Compound & Symmetry & Functional & Result \\
\hline
BaLa$_2$H$_8$ & Immm & r2SCAN with spin–orbit coupling & SOC-induced valence-band spin splitting 0.00 meV; VB spin-splitting coefficient α 0.00 eV Å; conduction-electron spin splitting 0.00 meV; linear spin-splitting coefficient of the conduction band 0.00 eV Å \\
Na2HfTeO6 & R-3 & r2SCAN with spin–orbit coupling & SOC-induced valence-band spin splitting 0.00 meV; VB spin-splitting coefficient α 0.00 eV Å; conduction-electron spin splitting 0.00 meV; linear spin-splitting coefficient of the conduction band 0.00 eV Å \\
NaIn(SeO4)2 & C2/m & r2SCAN with spin–orbit coupling & SOC-induced valence-band spin splitting 0.00 meV; VB spin-splitting coefficient α 0.00 eV Å; conduction-electron spin splitting 0.00 meV; linear spin-splitting coefficient of the conduction band 0.00 eV Å \\
Yb4Mg3H14 & P-62m & r2SCAN with spin–orbit coupling & SOC-induced valence-band spin splitting 3 meV; VB spin-splitting coefficient α 0.05 eV Å; conduction-electron spin splitting 0.00 meV \\
Sr4AsBr5 & C2/m & r2SCAN with spin–orbit coupling & SOC-induced valence-band spin splitting 0.00 meV; VB spin-splitting coefficient α 0.00 eV Å; conduction-electron spin splitting 0.00 meV; linear spin-splitting coefficient of the conduction band 0.00 eV Å \\
SrGeO$_3$ & P$\bar{1}$ & r2SCAN with spin–orbit coupling & SOC-induced valence-band spin splitting 0.00 meV; VB spin-splitting coefficient α 0.00 eV Å; conduction-electron spin splitting 0.00 meV; linear spin-splitting coefficient of the conduction band 0.00 eV Å \\
PtGeS & Pca21 & r2SCAN with spin–orbit coupling & SOC-induced valence-band spin splitting 32 meV; conduction-electron spin splitting 74 meV \\
RbLiPbCl$_4$ & P2$_1$/m & r2SCAN with spin–orbit coupling & SOC-induced valence-band spin splitting 0.00 meV; VB spin-splitting coefficient α 0.00 eV Å; conduction-electron spin splitting 0.00 meV; linear spin-splitting coefficient of the conduction band 0.00 eV Å \\
C$_{28}$H$_{26}$Cu$_2$N$_6$S$_4$ & P$\bar{1}$ & r2SCAN with spin–orbit coupling & SOC-induced valence-band spin splitting 0.00 meV; VB spin-splitting coefficient α 0.00 eV Å; conduction-electron spin splitting 0.00 meV; linear spin-splitting coefficient of the conduction band 0.00 eV Å \\
TlSeO$_3$ & P2$_1$/c & r2SCAN with spin–orbit coupling & SOC-induced valence-band spin splitting 0.00 meV; VB spin-splitting coefficient α 0.00 eV Å; conduction-electron spin splitting 0.00 meV; linear spin-splitting coefficient of the conduction band 0.00 eV Å \\
NaLi$_2$TlBr$_6$ & R3 & r2SCAN with spin–orbit coupling & SOC-induced valence-band spin splitting 46 meV; conduction-electron spin splitting 0.00 meV; linear spin-splitting coefficient of the conduction band 0.09 eV Å \\
NbO2I & Pnma & r2SCAN with spin–orbit coupling & SOC-induced valence-band spin splitting 0.00 meV; VB spin-splitting coefficient α 0.00 eV Å; conduction-electron spin splitting 0.00 meV; linear spin-splitting coefficient of the conduction band 0.00 eV Å \\
KSi$_2$P$_3$ & C2/c & r2SCAN with spin–orbit coupling & SOC-induced valence-band spin splitting 0.00 meV; VB spin-splitting coefficient α 0.00 eV Å; conduction-electron spin splitting 0.00 meV; linear spin-splitting coefficient of the conduction band 0.00 eV Å \\
BiCu$_2$AlSe$_4$ & I$\bar{4}$2m & r2SCAN with spin–orbit coupling & SOC-induced valence-band spin splitting 8 meV; VB spin-splitting coefficient α 0.21 eV Å; conduction-electron spin splitting 360 meV; linear spin-splitting coefficient of the conduction band 1.9 eV Å \\
KTaS$_4$ & C2/c & r2SCAN with spin–orbit coupling & SOC-induced valence-band spin splitting 0.00 meV; VB spin-splitting coefficient α 0.00 eV Å; conduction-electron spin splitting 0.00 meV; linear spin-splitting coefficient of the conduction band 0.00 eV Å \\
Cs$_4$AuICl$_2$ & I4/mmm & r2SCAN with spin–orbit coupling & SOC-induced valence-band spin splitting 0.00 meV; VB spin-splitting coefficient α 0.00 eV Å; conduction-electron spin splitting 0.00 meV; linear spin-splitting coefficient of the conduction band 0.00 eV Å \\
UO2(HSO4)2 & P21/c & r2SCAN with spin–orbit coupling & SOC-induced valence-band spin splitting 0.00 meV; VB spin-splitting coefficient α 0.00 eV Å; conduction-electron spin splitting 0.00 meV; linear spin-splitting coefficient of the conduction band 0.00 eV Å \\
BaScAsH$_2$ & Cmcm & r2SCAN with spin–orbit coupling & SOC-induced valence-band spin splitting 0.00 meV; VB spin-splitting coefficient α 0.00 eV Å; conduction-electron spin splitting 0.00 meV; linear spin-splitting coefficient of the conduction band 0.00 eV Å \\
Mg$_3$SeO$_6$ & R$\bar{3}$ & r2SCAN with spin–orbit coupling & SOC-induced valence-band spin splitting 0.00 meV; VB spin-splitting coefficient α 0.00 eV Å; conduction-electron spin splitting 0.00 meV; linear spin-splitting coefficient of the conduction band 0.00 eV Å \\
ordered Cs$_{0.5}$Rb$_{0.5}$SnSb & P3m1 & r2SCAN with spin–orbit coupling & SOC-induced valence-band spin splitting 130 meV; conduction-electron spin splitting 33 meV; linear spin-splitting coefficient of the conduction band 1.0 eV Å \\
C$_7$H$_{12}$AgBrN$_2$O$_7$S & P$\bar{1}$ & r2SCAN with spin–orbit coupling & SOC-induced valence-band spin splitting 0.00 meV; VB spin-splitting coefficient α 0.00 eV Å; conduction-electron spin splitting 0.00 meV; linear spin-splitting coefficient of the conduction band 0.00 eV Å \\
C$_{12}$H$_{14}$N$_2$O & P$\bar{1}$ & r2SCAN with spin–orbit coupling & SOC-induced valence-band spin splitting 0.00 meV; VB spin-splitting coefficient α 0.00 eV Å; conduction-electron spin splitting 0.00 meV; linear spin-splitting coefficient of the conduction band 0.00 eV Å \\
C$_6$H$_{18}$Cl$_4$P$_2$Si & P2$_1$/c & r2SCAN with spin–orbit coupling & SOC-induced valence-band spin splitting 0.00 meV; VB spin-splitting coefficient α 0.00 eV Å; conduction-electron spin splitting 0.00 meV; linear spin-splitting coefficient of the conduction band 0.00 eV Å \\
Tl$_3$OBr & P6$_3$/mmc & r2SCAN with spin–orbit coupling & SOC-induced valence-band spin splitting 0.00 meV; VB spin-splitting coefficient α 0.00 eV Å; conduction-electron spin splitting 0.00 meV; linear spin-splitting coefficient of the conduction band 0.00 eV Å \\
RbGaTe$_2$ & I4/mcm & r2SCAN with spin–orbit coupling & SOC-induced valence-band spin splitting 0.00 meV; VB spin-splitting coefficient α 0.00 eV Å; conduction-electron spin splitting 0.00 meV; linear spin-splitting coefficient of the conduction band 0.00 eV Å \\
Bi$_2$SiO$_5$ & Cmc2$_1$ & r2SCAN with spin–orbit coupling & SOC-induced valence-band spin splitting 1 meV; VB spin-splitting coefficient α 0.06 eV Å; conduction-electron spin splitting 72 meV; linear spin-splitting coefficient of the conduction band 0.32 eV Å \\
SbF$_3$ & P2$_1$2$_1$2$_1$ & r2SCAN with spin–orbit coupling & SOC-induced valence-band spin splitting 4 meV; conduction-electron spin splitting 43 meV; linear spin-splitting coefficient of the conduction band 0.20 eV Å \\
Ga$_2$S$_3$ & Cmc2$_1$ & r2SCAN with spin–orbit coupling & SOC-induced valence-band spin splitting 10 meV; conduction-electron spin splitting 0.00 meV \\
RuSiON5H12F7 & Pc & r2SCAN with spin–orbit coupling & SOC-induced valence-band spin splitting 0.00 meV; conduction-electron spin splitting 8 meV \\
C$_{31}$H$_{32}$BrN$_3$O$_3$ & P1 & r2SCAN with spin–orbit coupling & SOC-induced valence-band spin splitting 1 meV; conduction-electron spin splitting 0.00 meV \\
NaBeAs & P6$_3$/mmc & r2SCAN with spin–orbit coupling & SOC-induced valence-band spin splitting 0.00 meV; VB spin-splitting coefficient α 0.00 eV Å; conduction-electron spin splitting 0.00 meV; linear spin-splitting coefficient of the conduction band 0.00 eV Å \\
Rb$_4$K$_2$In$_2$O$_5$ & C2/m & r2SCAN with spin–orbit coupling & SOC-induced valence-band spin splitting 0.00 meV; VB spin-splitting coefficient α 0.00 eV Å; conduction-electron spin splitting 0.00 meV; linear spin-splitting coefficient of the conduction band 0.00 eV Å \\